Computed values

Task: estimate the DFT-r2SCAN result for monoclinic CdS2Zn (space group Cm).
Answer: mean S-site bond distance (CN = 4) 2.444 Å

Q: What does DFT-r2SCAN give for monoclinic Pt5S4 (space group P2_1/c)?
A: The mean S-site bond distance (CN = 4) is 2.399 Å.